formula & space group & system & method & remark & vacuum work function [eV] & observed \\
\hline
HfTi2C3 & P-3m1 & (10-10) surface, 8.2 Å film & DFT (PBE) & - & 4.04 & - \\
PtAl & P4/mmm & (110) surface, 13.7 Å film & AM05 & - & 4.84 & - \\
hexagonal WO3 & P6/mmm & (11-20) surface, 5.0 Å film & DFT (PBEsol) & - & 5.71 & WO3 (P21/c): work function 6.8 eV (photoemission spectroscopy) \\
FeTaSe$_4$ & Cm & two-dimensional (2D) nanosheet, 2 layers & PBE+D3(BJ) & doubtful & 4.70 & - \\
LiAuO & I4/mmm & (100) surface, 4.6 Å film & HSE06+D3(BJ)-ATM & - & 5.30 & - \\
Pt$_3$Se$_4$Te$_2$ & P3m1 & two-dimensional (2D) nanosheet, 1 layer & PBE+D3(BJ) & doubtful & 4.75 & - \\
TiSi$_2$ & - & (010)-oriented slab, about 8 Å thick & DFT (PBE) & - & 4.50 & - \\
NbPt$_2$ & Immm & (0 0 1)-oriented surface, 12.7 Å film & DFT (PBEsol) & - & 5.34 & - \\